[r²SCAN] InGaZnO₄ (amorphous), O atom (bonded to 1 Ga and 2 Zn; 2.81 Å from the defect) at an O vacancy holding one H (charge +1; as H on metal; the missing O was bonded to 1 In, 1 Ga and 2 Zn; nearest metals Ga at 1.9 Å, Zn at 2.3 Å, Zn at 2.4 Å, In at 2.5 Å and Zn at 3.2 Å) (remark: such values missed their lab check; a learned potential made the glass; the sign means little, as η is near 1): oxygen-17 quadrupolar coupling C_Q = -4.59 MHz, quadrupole asymmetry parameter η = 0.90
[r²SCAN] amorphous multicomponent oxide with In, Ga and Zn cations in a mole ratio of 1:3:2, O atom (bonded to 1 In and 2 Ga; 2.36 Å from the defect) at an O vacancy holding one H (charge +1; as H on metal; the missing O was bonded to 1 In and 3 Ga; nearest metals Ga at 1.6 Å, Ga at 2.3 Å, In at 2.4 Å, Ga at 2.5 Å and Ga at 3.1 Å) (remark: such values missed their lab check; a learned potential made the glass): oxygen-17 quadrupolar coupling C_Q = 5.83 MHz, quadrupole asymmetry parameter η = 0.38
[HSE06 on r2SCAN geometries] amorphous multicomponent oxide with In, Ga and Zn cations in a mole ratio of 4:1:1, O atom (bonded to 3 In and 1 Ga at 1.85 to 2.34 Å), pristine structure from quench run 1 (remark: such values missed their lab check; a learned potential made the glass): oxygen-17 quadrupolar coupling C_Q = -2.58 MHz
[LAK on r2SCAN geometries] amorphous multicomponent oxide with In, Ga and Zn cations in a mole ratio of 4:2:3, O atom (of a hydroxyl; neighbours Zn at 2.02 Å (which has 3 O), Zn at 2.06 Å (5 O), In at 2.29 Å (5 O); H at 0.978 Å; 0.98 Å from the defect) at interstitial H (charge -1; as a hydroxyl; nearest metals Zn at 2.3 Å, Zn at 2.3 Å, Zn at 2.5 Å, In at 2.7 Å and In at 3.1 Å) (remark: such values missed their lab check; a learned potential made the glass; it may ionize in a larger cell; metals trap two of the electrons, and in HSE06 such forms are almost never as stable as charge +1): oxygen-17 quadrupolar coupling C_Q = -5.45 MHz, quadrupole asymmetry parameter η = 0.24
[LAK on r2SCAN geometries] a-In-Zn-O (cation ratio In:Zn = 1:3), O atom (of a hydroxyl; neighbours Zn at 2.01 Å (which has 4 O), Zn at 2.23 Å (4 O), Zn at 2.32 Å (4 O), In at 2.47 Å (6 O); H at 0.989 Å; 0.99 Å from the defect) at an O vacancy holding two H (charge +2; as one H on metal and a hydroxyl; the missing O was bonded to 2 In and 2 Zn; nearest metals Zn at 1.8 Å, Zn at 2.3 Å, In at 2.5 Å, In at 2.6 Å and Zn at 2.8 Å) (remark: such values missed their lab check; a learned potential made the glass): oxygen-17 quadrupolar coupling C_Q = -5.68 MHz, quadrupole asymmetry parameter η = 0.52
[HSE06 on r2SCAN geometries] amorphous In-Ga-Zn oxide (In:Ga:Zn = 2:1:1), O atom (bonded to 3 In and 1 Zn at 2.04 to 2.11 Å), defect-free, quenched sample 7 (remark: such values missed their lab check; a learned potential made the glass): oxygen-17 quadrupolar coupling C_Q = -3.26 MHz
[LAK on r2SCAN geometries] In₂O₃ (amorphous), O atom (bonded to 4 In; 3.79 Å from the defect) at an O vacancy holding one H (charge +1; as H on metal; the missing O was bonded to 4 In; nearest metals In at 1.8 Å, In at 2.6 Å, In at 2.6 Å, In at 3.6 Å and In at 3.6 Å) (remark: such values missed their lab check; a learned potential made the glass; includes a lasting rearrangement of the glass): oxygen-17 quadrupolar coupling C_Q = 1.65 MHz